Within PET-OMAD-S (machine-learned potential), NbP in P6̄m2, No. 187 ((101̄0) plane strained biaxially by -2.25%, remaining dimensions unchanged) is found to have a lowest optical phonon at the zone centre (negative if imaginary) of 391.9 cm⁻¹.
Within PBE+U, CaVF5 in C2/c is found to have a lattice constant a of 9.157 Å, a lattice constant b of 6.574 Å, a lattice constant c of 7.803 Å and a β of the conventional cell of 115.3 °.